First-principles data

Within r²SCAN on HSE06 geometries, Tc substituting for In in bixbyite indium sesquioxide (space group Ia3̄) (charge +2, spin 1, on the In site with 6 O at a mean 2.19 Å, about C2 symmetry, nucleus: In with 6 O at 2.12 to 2.36 Å, 3.87 Å from the atom with the most spin, mean of 2 alike) is found to have a quadrupole coupling eQVzz/h of ¹¹⁵In of 224 MHz and a net spin on the atom (in its Voronoi cell) of 0.003 electrons.
Cd substituting for Ga adjacent to In substituting for Ga in wurtzite gallium mononitride (charge +1, spin 1, about C1 symmetry, nucleus: In with 4 N at 2.10 to 2.12 Å, part of the defect, 5.15 Å from the atom with the most spin) was studied in DD-PBE0 on HSE06 geometries, where its quadrupole coupling eQVzz/h of ¹¹⁵In equals 91.8 MHz and its net spin on the atom (in its Voronoi cell) equals -0.001 electrons.
Within HSE06 hybrid DFT, W substituting for In adjacent to a Ga vacancy defect in indium gallium zinc oxide (InGaZnO₄) (space group P2/m) (Ga and Zn ordered in rows, charge -1, spin 1/2, on the In site with 6 O at a mean 2.19 Å, about C1 symmetry, nucleus: In with 6 O at 2.12 to 2.26 Å, 3.34 Å from the atom with the most spin) (remark: sensitive to the k-mesh) is found to have a quadrupole coupling eQVzz/h of ¹¹⁵In of 216 MHz, a field-gradient asymmetry η of 0.74, a net spin on the atom (in its Voronoi cell) of 0.013 electrons, a net s spin on the atom (in its PAW sphere) of 0.011 electrons, a net p spin on the atom (in its PAW sphere) of 0.004 electrons and a net d spin on the atom (in its PAW sphere) of 0.001 electrons.
Within r²SCAN on HSE06 geometries, Ag substituting for Zn adjacent to In substituting for Zn in wurtzite zinc monoxide (charge +1, spin 1/2, about C1 symmetry, nucleus: In with 4 O at 2.01 to 2.06 Å, part of the defect, 3.55 Å from the atom with the most spin) is found to have a quadrupole coupling eQVzz/h of ¹¹⁵In of -90.4 MHz and a net spin on the atom (in its Voronoi cell) of 0.000 electrons.